Calculated properties

transition state of the gas-phase protolysis TiCp(OH)2Cl + H2O → TiCp(OH)3 + HCl, reaction path with spin multiplicity 1; ωB97X-D3(BJ); r(H–Cl) for the bond being formed 1.79 Å; MBO of the forming H–Cl bond 0.32
amorphous indium gallium zinc oxide with an atomic ratio of In:Ga:Zn = 1:4:1, O atom (neighbours Ga at 1.91 Å (which has 5 O), In at 2.13 Å (5 O), In at 2.16 Å (6 O)), quenched structure 4, no defects, broadening of 1 eV, energy axis shifted so the ZnO peak matches experiment; r2SCAN with half a core hole (remark: not checked against measurements; a learned potential made the glass); O K-edge absorption cross section at the 1st of 3 peaks 1.09 Mb; peak absorption cross section at the oxygen K edge (2nd peak out of 3) 0.80 Mb; maximum cross-section of the 3rd of 3 peaks in the O K-edge absorption spectrum 0.67 Mb
gaseous W(CH3)5Br; ωB97X-D3(BJ); molecular dipole moment 1.93 D
wurtzite BeO (space group P63mc), Ce on Be's site; HSE06; Ce–O nearest-neighbour bond length for charge +2 2.04 Å; Ce off-site displacement, q = +2 0.02 Å; Ce–O nearest-neighbour bond length for charge +1 2.11 Å; Ce off-site displacement, q = +1 0.03 Å; Ce–O nearest-neighbour bond length for charge 0 2.13 Å; Ce off-site displacement, q = 0 0.12 Å
the gas-phase protolysis Ta(CH3O)5 + N2H4 → Ta(NH2NH)(CH3O)4 + CH3OH; ωB97M-V//ωB97X-D3(BJ) (remark: this method missed its lab check on activation energies; the saddle lies below the separated products); activation enthalpy at 298 K relative to the separated reactants on the singlet surface 6.5 kJ/mol
α-cristobalite SiO2(101) surface with 4.9 single silanol groups per nm², band of the O-H stretch of OH bonded to In (one mode per cell) at the reacting site after the step In-O-H* + HfCl4 → In-O-HfCl3* + HCl (earlier: InMe3 binds at O-H and loses Me as CH4, then H2O replaces the grafted group's Me with OH, releasing CH4 (twice)), lateral cell size 1.6 nm²; r2SCAN+rVV10 (remark: not checked against measurements; the product may have lower forms); integrated IR absorption intensity per cell, polarised along the surface normal 15 km/mol
H3O⁺-mediated Y–O bond hydrolysis in Y(OH)F(H2O)–OY(OH)2(H2O) (Y2O3 cluster model) in aqueous solution, 3 additional explicit water molecules, 1 M etchant, hydrolysis; LC-ωPBE-D3(BJ)/SMD//B3LYP-D4 (remark: this method missed its lab check; the metal has fewer neighbors than in many solids, so may react far more easily than its film; the metal may hold too few waters; ωB97M-V's barriers on metals are below measured ones; forms with a further bridge, which can be much lower, were left out); free energy of activation ΔG_act (25 °C, max. rise from reactants or any prior minimum) 45.6 kJ/mol
hydroxyl-covered monoclinic HfO2(001) with a bridging OH density of 7.6 × 10¹⁴ cm⁻², surface Hf atom (bonded to 8 O; 4.2 Å below the adsorbate-free surface's top heavy atom) beside reacted F2 (split into 2 × F (on Hf)), adsorbate coverage of 0.95 per nm²; HSE06 ΔSCF on r2SCAN+rVV10 geometries (remark: its lab check passed, but had no case like this; its calibration, in a metal, may not carry over; other products may be lower; less sure for a transition metal in a compound); BE(Hf 4f7/2) relative to E_vac of the surface prior to adsorption (single-line experimental calibration) 21.65 eV
NbOI2-type HfOBr2 monolayer, nonpolar reference, at the polar phase's lattice; r2SCAN (remark: not checked against measurements; it has no polar well); E_rel (reference: polar structure) 0.0 meV per 8-atom cell
hydroxylated h-La2O3(0001) slab carrying 10.0 OH groups per nm², band of the O-H stretch of weakly hydrogen-bonded OH bonded to three La (the higher in wavenumber of 2 such; 2 modes per cell) at the reacting site after the step O-H* + HfCl4 → O-HfCl3* + HCl, lateral cell size 1.2 nm²; r2SCAN+rVV10 (remark: such values missed their lab check in r2SCAN+rVV10; one of several forms of this termination; the product may have lower forms); intensity-weighted centroid of the harmonic frequencies 3766 1/cm; ω_harm (D in place of H) 2741 1/cm
GaN(10-10), with one NH2 on each top Ga and one H on each top N, reaction N-GaMe2* + N2H4 → N-GaMe(NHNH2)* + CH4 (co-reactant's ligand exchange; following N-H* + GaMe3 → N-GaMe2* + CH4; the grafted Ga is bonded to one N and one NH2 of the surface), 0.99 nm² cell; RPBE//r2SCAN+rVV10 (remark: not checked against measurements); adsorption energy prior to reaction (negative values indicate binding) 0.12 eV; net energy change from isolated reactants to isolated products -0.58 eV; energy change on going from infinitely separated reactants to surface-bound products, before any desorb -0.39 eV; energy required to desorb the gaseous product -0.20 eV
ScAl (space group Pm-3m), vacancy-assisted platinum migration, substitutional on the Al site, paired with an Al vacancy, chemical potentials limited by the elemental phases or spontaneous vacancy formation, competing compounds neglected; r2SCAN (remark: this method missed its lab check; the whole cell distorts, so it may depend on the cell's size; an upper bound; diffusion in real samples may be far faster); Sc-rich activation energy for diffusion via equilibrium vacancies 2.91 eV; Al-rich activation energy for diffusion via equilibrium vacancies 3.90 eV
bare Cu2O(111) slab, etch step CH2F2(g) → CH2F (on 1 Cu) + F (on 1 Cu), with the surface's Cu-Cu and Cu-Cu formed (CH2F2 breaking its C-F bond), periodic slab with a lateral area of 1.24 nm²; HSE06-D3(BJ)//r2SCAN+rVV10 (remark: the saddle covers only a later part of the step; the surface is metastable, as it has a lower form); theoretical E_g of the thin slab at the TS, surface states included 1.77 eV
zirconium disilicide (ZrSi2) (space group Cmcm), Ga_Si, lowest-energy inequivalent site; r2SCAN; Ga Bader charge -0.29 e; μ(Ga) 0 μ_B; defect relaxation volume 1.6 Å3; d_min(Ga-Si) 2.62 Å; d_min(Ga-Zr) 2.86 Å
subsurface interstitial O under the Al-terminated RuAl(100) surface, the most weakly bound atom of an adsorbed layer of 5.6 O atoms/nm² (4 per cell), with the others left on the surface, most stable site 2.15 to 4.3 Å deep; rev-vdW-DF2; magnitude of the largest host-atom displacement from all O in the simulation cell 0.30 Å; lattice distortion energy of the host per cell, induced by all O atoms together 2.43 eV
fifth transition state in the aqueous cleavage of the Si-N bond of SiF3-N(SiH3)2 (a cluster model of silicon nitride) by H3PO4, 2 further explicit waters, etchant at 1 mol/L, associative path; at this point: H transfer; ωB97M-V/SMD//B3LYP-D4; bond order (Wiberg) of the Si–N linkage to the departing fragment 0.42; IAO partial charge of the central Si 1.92 e; IAO charge on the leaving N -1.09 e
Si dangling bond with three O back-bonds plus an added F atom near the interface between SiO2 and Si(111), 4.8 Å from interface 2 on the amorphous SiO2 side; HISS (remark: one site in one model; shallow levels aren't counted; a lower structure may be missing); stable defect charge state q from VBM to CBM of Si 0.00 e
amorphous In-Zn oxide (In:Zn = 1:1), In atom (bonded to 4 O; to 5 O without the defect; 1.94 Å from the defect) at an O vacancy (charge +2; the missing O was bonded to 1 In and 3 Zn; nearest metals In at 1.9 Å, Zn at 2.2 Å, Zn at 2.6 Å, Zn at 3.0 Å and Zn at 3.3 Å); HSE06 on r2SCAN geometries (remark: such values missed their lab check, which had only other elements; a learned potential made the glass; includes a lasting rearrangement of the glass); ¹¹⁵In quadrupole coupling C_Q (eQV_zz/h) 356 MHz
shorted capacitor of polar (Pca21) Hf0.5Zr0.5O2 (001) on Ti-ended TiN(111) and under Pd(111), 8 cation planes thick, ordered alloy, rock-salt TiN and fcc Pd strained to fit the film, abrupt single-domain model, polarization counted from cubic fluorite; PBEsol on r2SCAN+rVV10 geometries (remark: not checked against measurements; the top electrode is strained by up to 5.4%; such voltages were far off in lab checks, mostly with the wrong sign); built-in voltage (Φ_Bn,top − Φ_Bn,bottom)/q at D = 0 1.69 V
TiN(111), with a full layer of NH in the places of the next N, surface N atom (bonded to H and 3 Ti, and to Ti of the adsorbate; level with the adsorbate-free surface's top heavy atom; one of 2 alike) beside the adsorbed product of the step N-Ti(NEtMe)3* + NH3 → N-Ti(NH2)(NEtMe)2* + HNEtMe (earlier: Ti(NEtMe)4 binds at N-H and loses NEtMe as HNEtMe), coverage 1.08 per nm²; r2SCAN on r2SCAN+rVV10 geometries (remark: an idealized termination; the product may have lower forms); Q_Bader of N (ground state) -1.54 e; N Bader charge (core-hole state, incl. hole charge) -1.39 e; highest minus lowest initial-state N 1s core-level shift (CLS) among like atoms 0.14 eV
amorphous Si2N2O with 1.7 NH2, 3.4 OH and 3.4 NH per nm², etch step (*N)(*O)2Si(NH2) + HCl(g) → (*O)2SiCl(NH2) + *NH (HCl breaking the Si-N back bond), at the Si that starts bonded to O at 1.63, O at 1.64, N at 1.71 and N at 1.72 Å, whose 1.72 Å bond breaks, 1.18 nm² cell; r2SCAN+rVV10 (remark: this method missed its lab check on barriers; a proton is already shared or passed in the adsorbed state; its edge-sharing tetrahedra may be unusually reactive; one patch of a glass that a learned potential made; one site of one small amorphous model; the surface is metastable, as it has a lower form); forward barrier from the adsorbed state 1.37 eV
diamond cubic Si (space group Fd-3m), interstitial Re, charge 0, spin 1/2, about D2 symmetry, nucleus: Si with 4 Si at 2.35 to 2.39 Å and 1 Re at 2.72 Å, 2.72 Å from the atom with the most spin, mean of 2 alike, the higher in axial coupling's size of 2 such; r2SCAN on HSE06 geometries (remark: rough, as it's sensitive to the k-mesh; the isotropic part lacks core polarization); Fermi-contact hyperfine coupling a for silicon-29 21.3 MHz; b(²⁹Si) (A∥ = a + 2b) -0.84 MHz
amorphous indium gallium zinc oxide with an atomic ratio of In:Ga:Zn = 1:1:2, O atom (bonded to 1 In, 1 Ga and 1 Zn; 3.13 Å from the defect) at interstitial H (charge -1; as H on metal; nearest metals Zn at 1.6 Å, In at 1.9 Å, Ga at 2.5 Å, Ga at 3.0 Å and Ga at 3.4 Å); r2SCAN (remark: not checked against measurements; a learned potential made the glass; usually not the lowest form at this charge; includes a lasting rearrangement of the glass; without the cell's charged background, about 0.2 eV higher per unit of positive charge; with the core hole its sign may differ); O 1s XPS binding energy shift (initial-state approximation) referenced to the mean of all O sites in the defect-free film -0.57 eV; initial-state ΔBE(O 1s) vs. the same atom without the defect -0.06 eV
the gas-phase dissociative ionization e⁻ + MgCpCl → MgCp + Cl⁺ + 2 e⁻; B2GP-PLYP-D3(BJ)//ωB97X-D3(BJ) (remark: not checked against measurements); thermochemical threshold at 0 K 17.73 eV
tantalum (Ta) (space group P42/mnm), Li_Ta, lowest-energy inequivalent site; optB86b-vdW on r2SCAN geometries (remark: not checked against measurements); E_sol(Li) vs. bulk Li 1.47 eV
gas-phase dissociation BMe2Ph⁻ → BMePh + CH3⁻; ωB97M-V//ωB97X-D3(BJ) (remark: not checked against measurements; more diffuse functions might bind the anion more); 0 K dissociation energy 4.48 eV
the reaction Si2H6* + Cl* → SiH3SiH2* + HCl* on Si-terminated TaSi2(10-12) precovered with 9.2 Cl per nm², 1.53 nm² cell; harmonic transition-state theory on optB88-vdW//rev-vdW-DF2 (remark: the same calculation in rev-vdW-DF2 missed its lab check on clean surfaces' barriers; the surface itself rearranges; the layer rearranges into a lower form than its reference; it may split as it lands; the layer rearranges into a higher form than its reference, and a lower one may exist; an adsorbed state may be short-lived; the layer has a lower arrangement that the search missed; the barrier may be too high, as the path starts above the reactants' lowest state; may include a further rebuilding of the surface; the layer is metastable); log10(k_f/s⁻¹) at 200 °C, per site at unit coverages -19.4; log10(k_f/s⁻¹) at 300 °C, per site at unit coverages -14.0; log10(k_f/s⁻¹) at 400 °C, per site at unit coverages -10.2
the aqueous cleavage of the B-O bond of [BF3-OSiH3]⁻ (a cluster model of borosilicate glass) by acid hydrolysis with H3O⁺, 3 further explicit waters, etchant at 1 mol/L, direct path with no adduct; DLPNO-CCSD(T)/CBS//B3LYP-D4 plus ωB97M-V/SMD solvation (remark: this method missed its lab check); free energy of activation ΔG_act (25 °C, max. rise from reactants or any prior minimum) 95.0 kJ/mol; per-bond log10 TST rate (rate in s⁻¹) for 1 M etchant at T = 25 °C -3.9
parallel bilayer WSi2N4, AbBcBbA BcCaCcB → AbBcBbA CaAbAaC sliding, biaxially strained by -2%, stacking written from the bottom layer up, anion sites capitalized; rev-vdW-DF2 (remark: the same calculation in r2SCAN+rVV10 missed its lab check); domain wall (DW) width (shear type, Frenkel-Kontorova estimate) 8.10 nm
one-layer WSe2, etch step O3(g) → O (on 1 Se) + O2 (near the surface, with no covalent bond to it) (O3 breaking its O-O bond), lateral cell area of 1.51 nm²; RPBE//r2SCAN+rVV10 (remark: not checked against measurements; a spin crossing wasn't calculated); activation energy E_a, referenced to the adsorbed state 0.72 eV; transition-state energy vs. reactants at infinite separation 0.76 eV; highest overall barrier between any state and a later state on the energy profile 0.76 eV
H-covered Ge(111), neutral S atom on Ge's site, 1.25 nm² slab cell; rev-vdW-DF2//r2SCAN+rVV10 (remark: r2SCAN+rVV10 missed its lab check; includes a rearrangement of the surface); energy change on moving the substituent from the eighth atomic layer to the second (negative if favourable) -0.55 eV; segregation energy from the eighth atomic layer to the third atomic layer (negative if favourable) -0.01 eV; layer-8-to-layer-4 segregation energy, negative if favored 0.01 eV
the reaction Rh(EtCp)(CO)2* → Rh(EtCp)(CO)* + CO* on Rh(111) precovered with 7.6 CO per nm², 1.57 nm² cell; harmonic transition-state theory on rev-vdW-DF2 (remark: this method missed its lab check on clean surfaces' barriers; may be too fast, as any rise to the separated fragments isn't counted); log10 of the forward rate constant in s⁻¹ at 200 °C 12.3; log10 of the forward rate constant in s⁻¹ at 300 °C 12.4; log10 of the forward rate constant in s⁻¹ at 400 °C 12.5